## TiRu2IrCo4 [C2/m]
DFT-PBEsol results
mean density of states in a window of roughly ±0.4 eV centred on E_F: 1.272 states/eV per atom

## Ca4Au3Sb [I4/mmm]
rev-vdW-DF2 results
mean density of states in a window of roughly ±0.4 eV centred on E_F: 0.452 states/eV per atom

## Au5In [P4/mmm], Pb substitutional on In, 1 in every 4 substituted
hybrid DFT (HSE06) results
mean density of states in a window of roughly ±0.4 eV centred on E_F: 0.277 states/eV per atom

## ordered Ge2.5Si1.5C3 [Cm], Al substitutional on Ge (site 5 of 5), 1 in every 20 substituted
HISS results
mean density of states in a window of roughly ±0.4 eV centred on E_F: 0.018 states/eV per atom

## MnRhAsO [P4/nmm]
r2SCAN+rVV10 results
mean density of states in a window of roughly ±0.4 eV centred on E_F: 0.226 states/eV per atom
largest on-site spin moment: 3.938 μB

## CaAuAl4Ge2 [R-3m], In substitutional on Al (next to 1 Au and 3 Ge), 1 in every 16 substituted
r2SCAN+SOC results
mean density of states in a window of roughly ±0.4 eV centred on E_F: 0.194 states/eV per atom

## Y3Au4Si4 [Immm]
HISS results
mean density of states in a window of roughly ±0.4 eV centred on E_F: 0.257 states/eV per atom

## CaYAgCu [F-43m], neutral Ca on the Y site, 32-atom host supercell
hybrid DFT (HSE06) results
mean density of states in a window of roughly ±0.4 eV centred on E_F: 0.598 states/eV per atom

## RhCu2 [P-3m1], Fe substitutional on Rh, 1 in every 9 substituted
DFT (LDA) results
mean density of states in a window of roughly ±0.4 eV centred on E_F: 0.756 states/eV per atom
largest on-site spin moment: 2.586 μB

## Ta8Cr15Mo [R-3m]
SCAN+rVV10 results
mean density of states in a window of roughly ±0.4 eV centred on E_F: 0.981 states/eV per atom

## Ti3TaCo4Si4 [Pmm2]
DFT (r2SCAN) results
mean density of states in a window of roughly ±0.4 eV centred on E_F: 0.766 states/eV per atom

## Au13In3 [P-6m2], Mg substitutional on In (site 1 of 2), 1 in every 6 substituted
MS-PBEl results
remark: doubtful
mean density of states in a window of roughly ±0.4 eV centred on E_F: 0.290 states/eV per atom

## B1 scandium monosulphide, Gd substitutional on Sc, 1 in every 16 substituted
WC results
mean density of states in a window of roughly ±0.4 eV centred on E_F: 0.561 states/eV per atom
spin polarisation in the vicinity of the Fermi level: -6.05 %
total spin magnetic moment of the cell: 6.577 μB
largest on-site spin moment: 6.819 μB

## La3Ir2PtSn3 [P31m]
DFT-PBEsol results
mean density of states in a window of roughly ±0.4 eV centred on E_F: 0.476 states/eV per atom

## NbPdGe [P-62m], neutral Pd on the Ge site (next to 6 Nb and 3 Pd), 27-atom host supercell
hybrid DFT (HSE06) results
mean density of states in a window of roughly ±0.4 eV centred on E_F: 0.495 states/eV per atom

## YFeSi [P4/nmm], Ti substitutional on Y, 1 in every 8 substituted
DFT-PBEsol results
mean density of states in a window of roughly ±0.4 eV centred on E_F: 0.893 states/eV per atom